Calculated properties

crystal	system	functional	remark	E$_⊥$ of the departing fragment at 138.08 fs [eV]	E$_⊥$ of the departing fragment at 181.38 fs [eV]	E$_⊥$ of the departing fragment at 225.27 fs [eV]	E$_⊥$ of the departing fragment at 278.78 fs [eV]	E$_⊥$ of the departing fragment at 330.17 fs [eV]	E$_⊥$ of the departing fragment at 371.67 fs [eV]
fluorinated monoclinic HfO$_2$(001) with 7.6 bridging F per nm²	recoil ejection of Hf from the surface, kick along the outward normal to the Hf atom, which has 4 Hf-O and 2 Hf-F bonds to the surface and lies 1.13 Å below the highest atom, 1.06 nm² cell at 0 K, one trajectory after a recoil of 17.35 eV, the departing fragment being the kicked atoms with any ligands that hung on them, less any that have broken away	r²SCAN molecular dynamics	may be off, as the trajectory didn't conserve energy well	1.65	1.57	0.90	0.78	1.41	1.46